crystal & space group & experiment & method & result \\
\hline
Mg2PtPd & I4/mmm & - & PBEsol & elastic stiffness c13 108.2 GPa; elastic stiffness c33 138.3 GPa; elastic stiffness c44 79.76 GPa; isotropically averaged Drude plasma energy 6.771 eV; free-carrier plasma energy in the ab plane 6.177 eV; Drude plasma energy ħω_p along the c axis 7.824 eV \\
SrZrCu$_{2}$ & P4/mmm, No. 123 & - & PBEsol & elastic stiffness c13 36.58 GPa; elastic stiffness c33 132.0 GPa; elastic stiffness c44 25.29 GPa; isotropically averaged Drude plasma energy 3.955 eV; free-carrier plasma energy in the ab plane 4.464 eV; Drude plasma energy ħω_p along the c axis 2.662 eV \\
Ba4SSe3 & P4/mmm & - & PBEsol & elastic stiffness c13 14.56 GPa; elastic stiffness c33 95.94 GPa; elastic stiffness c44 16.02 GPa; Poisson's ratio (Voigt–Reuss–Hill average) 0.262; longitudinal sound velocity v$_{l}$ (polycrystalline) 3.836 km s⁻¹; transverse sound velocity v$_{t}$ of the polycrystalline aggregate 2.178 km s⁻¹ \\
Be$_{2}$Cd$_{3}$Te$_{5}$ & I$\bar{4}$m2, No. 119 & - & PBEsol & elastic stiffness c13 39.30 GPa; elastic stiffness c33 70.94 GPa; elastic stiffness c44 24.98 GPa; Poisson's ratio (Voigt–Reuss–Hill average) 0.317; longitudinal sound velocity v$_{l}$ (polycrystalline) 3.606 km s⁻¹; transverse sound velocity v$_{t}$ of the polycrystalline aggregate 1.865 km s⁻¹ \\
Fr2NbSeI5 & I4mm & - & PBEsol & elastic stiffness c13 7.71 GPa; elastic stiffness c33 15.45 GPa; elastic stiffness c44 6.94 GPa; Poisson's ratio (Voigt–Reuss–Hill average) 0.281; longitudinal sound velocity v$_{l}$ (polycrystalline) 1.806 km s⁻¹; transverse sound velocity v$_{t}$ of the polycrystalline aggregate 0.997 km s⁻¹ \\
SrBi$_{2}$S$_{4}$ & R$\bar{3}$m, No. 166 & - & rVV10 & elastic stiffness c13 25.56 GPa; elastic stiffness c33 47.97 GPa; elastic stiffness c44 24.26 GPa; Poisson's ratio (Voigt–Reuss–Hill average) 0.258 \\
BaSnN$_{2}$ & I$\bar{4}$2d, No. 122 & - & PBEsol & elastic stiffness c13 65.84 GPa; elastic stiffness c33 79.53 GPa; elastic stiffness c44 42.15 GPa; Poisson's ratio (Voigt–Reuss–Hill average) 0.335; longitudinal sound velocity v$_{l}$ (polycrystalline) 4.488 km s⁻¹; transverse sound velocity v$_{t}$ of the polycrystalline aggregate 2.237 km s⁻¹ \\
MoNiGa & I4mm, No. 107 & - & PBEsol & elastic stiffness c13 186.8 GPa; elastic stiffness c33 233.0 GPa; elastic stiffness c44 128.7 GPa; isotropically averaged Drude plasma energy 4.966 eV; free-carrier plasma energy in the ab plane 5.356 eV; Drude plasma energy ħω_p along the c axis 4.075 eV \\
Rb$_{4}$HgSb$_{2}$ & R$\bar{3}$m, No. 166 & - & PBEsol & elastic stiffness c13 5.89 GPa; elastic stiffness c33 29.85 GPa; elastic stiffness c44 2.96 GPa; Poisson's ratio (Voigt–Reuss–Hill average) 0.307; longitudinal sound velocity v$_{l}$ (polycrystalline) 2.224 km s⁻¹; transverse sound velocity v$_{t}$ of the polycrystalline aggregate 1.173 km s⁻¹ \\
B$_{2}$NP & P3m1, No. 156 & - & GFN1-xTB (tight binding) & elastic stiffness c13 80.05 GPa; elastic stiffness c33 621.3 GPa; elastic stiffness c44 149.1 GPa; Poisson's ratio (Voigt–Reuss–Hill average) 0.184; theoretical Vickers hardness (H$_{v}$, empirical model) 26.32 GPa; longitudinal sound velocity v$_{l}$ (polycrystalline) 12.08 km s⁻¹ \\
CdBePH & P3m1, No. 156 & - & PBEsol & elastic stiffness c13 46.06 GPa; elastic stiffness c33 66.26 GPa; elastic stiffness c44 26.34 GPa; Poisson's ratio (Voigt–Reuss–Hill average) 0.346; longitudinal sound velocity v$_{l}$ (polycrystalline) 4.487 km s⁻¹; transverse sound velocity v$_{t}$ of the polycrystalline aggregate 2.179 km s⁻¹ \\
La$_{2}$PTe & R$\bar{3}$m, No. 166 & - & PBEsol & elastic stiffness c13 54.24 GPa; elastic stiffness c33 103.2 GPa; elastic stiffness c44 56.71 GPa; isotropically averaged Drude plasma energy 3.517 eV; free-carrier plasma energy in the ab plane 3.847 eV; Drude plasma energy ħω_p along the c axis 2.741 eV \\
SrCa$_{3}$S$_{4}$ & R$\bar{3}$m, No. 166 & - & PBEsol & elastic stiffness c13 38.25 GPa; elastic stiffness c33 102.0 GPa; elastic stiffness c44 47.83 GPa; Poisson's ratio (Voigt–Reuss–Hill average) 0.227; longitudinal sound velocity v$_{l}$ (polycrystalline) 6.127 km s⁻¹; transverse sound velocity v$_{t}$ of the polycrystalline aggregate 3.643 km s⁻¹ \\
MgAg$_{2}$SiTe$_{4}$ & I$\bar{4}$, No. 82 & - & HISS & elastic stiffness c13 37.18 GPa; elastic stiffness c33 56.27 GPa; elastic stiffness c44 20.87 GPa; Poisson's ratio (Voigt–Reuss–Hill average) 0.340; longitudinal sound velocity v$_{l}$ (polycrystalline) 3.502 km s⁻¹; transverse sound velocity v$_{t}$ of the polycrystalline aggregate 1.724 km s⁻¹ \\
ZrNbC$_{2}$ & R3m, No. 160 & - & PBEsol & elastic stiffness c13 143.4 GPa; elastic stiffness c33 571.0 GPa; elastic stiffness c44 58.48 GPa; Poisson's ratio (Voigt–Reuss–Hill average) 0.316; longitudinal sound velocity v$_{l}$ (polycrystalline) 7.511 km s⁻¹; transverse sound velocity v$_{t}$ of the polycrystalline aggregate 3.895 km s⁻¹ \\
In$_{4}$AlP$_{5}$ & I$\bar{4}$, No. 82 & - & PBEsol & elastic stiffness c13 55.56 GPa; elastic stiffness c33 101.1 GPa; elastic stiffness c44 46.06 GPa; Poisson's ratio (Voigt–Reuss–Hill average) 0.289; theoretical Vickers hardness (H$_{v}$, empirical model) 5.237 GPa; longitudinal sound velocity v$_{l}$ (polycrystalline) 5.163 km s⁻¹ \\
CePdSb & P63/mmc & CePdSb (phase not stated): ordered moment 0.9 μB (for Ce, low temperature) & PBEsol & elastic stiffness c13 58.17 GPa; elastic stiffness c33 81.17 GPa; elastic stiffness c44 38.37 GPa; maximum local spin moment 0.867 μ_B; Poisson's ratio (Voigt–Reuss–Hill average) 0.330; longitudinal sound velocity v$_{l}$ (polycrystalline) 3.837 km s⁻¹ \\
Cd5OS4 & I-4m2 & - & PBEsol & elastic stiffness c13 61.22 GPa; elastic stiffness c33 70.64 GPa; elastic stiffness c44 22.99 GPa; Poisson's ratio (Voigt–Reuss–Hill average) 0.387; longitudinal sound velocity v$_{l}$ (polycrystalline) 4.158 km s⁻¹; transverse sound velocity v$_{t}$ of the polycrystalline aggregate 1.786 km s⁻¹ \\
Sc$_{2}$O$_{2}$S & P$\bar{3}$m1, No. 164 & - & PBEsol & elastic stiffness c13 97.48 GPa; elastic stiffness c33 246.4 GPa; elastic stiffness c44 95.90 GPa; Poisson's ratio (Voigt–Reuss–Hill average) 0.276; longitudinal sound velocity v$_{l}$ (polycrystalline) 8.098 km s⁻¹; transverse sound velocity v$_{t}$ of the polycrystalline aggregate 4.508 km s⁻¹ \\
SrCaS$_{2}$ & R$\bar{3}$m, No. 166 & - & PBEsol & elastic stiffness c13 37.51 GPa; elastic stiffness c33 97.16 GPa; elastic stiffness c44 46.06 GPa; Poisson's ratio (Voigt–Reuss–Hill average) 0.231; longitudinal sound velocity v$_{l}$ (polycrystalline) 5.742 km s⁻¹; transverse sound velocity v$_{t}$ of the polycrystalline aggregate 3.398 km s⁻¹ \\
LaLu2Cu & P4mm & - & LDA & elastic stiffness c13 44.41 GPa; elastic stiffness c33 72.08 GPa; elastic stiffness c44 30.43 GPa; Poisson's ratio (Voigt–Reuss–Hill average) 0.302; longitudinal sound velocity v$_{l}$ (polycrystalline) 3.047 km s⁻¹; transverse sound velocity v$_{t}$ of the polycrystalline aggregate 1.622 km s⁻¹ \\
Sc$_{2}$O$_{2}$Se & P$\bar{3}$m1, No. 164 & - & r2SCAN & elastic stiffness c13 89.13 GPa; elastic stiffness c33 243.4 GPa; elastic stiffness c44 90.71 GPa; Poisson's ratio (Voigt–Reuss–Hill average) 0.266; longitudinal sound velocity v$_{l}$ (polycrystalline) 7.186 km s⁻¹; transverse sound velocity v$_{t}$ of the polycrystalline aggregate 4.060 km s⁻¹ \\
TiNbRu & I4mm, No. 107 & - & HSE06 & elastic stiffness c13 144.0 GPa; elastic stiffness c33 340.3 GPa; elastic stiffness c44 119.2 GPa; Poisson's ratio (Voigt–Reuss–Hill average) 0.272; longitudinal sound velocity v$_{l}$ (polycrystalline) 6.577 km s⁻¹; transverse sound velocity v$_{t}$ of the polycrystalline aggregate 3.681 km s⁻¹ \\
BeZn$_{3}$S$_{3}$Se & R3m, No. 160 & - & PBEsol & elastic stiffness c13 45.27 GPa; elastic stiffness c33 156.6 GPa; elastic stiffness c44 31.01 GPa; Poisson's ratio (Voigt–Reuss–Hill average) 0.300; longitudinal sound velocity v$_{l}$ (polycrystalline) 5.447 km s⁻¹; transverse sound velocity v$_{t}$ of the polycrystalline aggregate 2.911 km s⁻¹ \\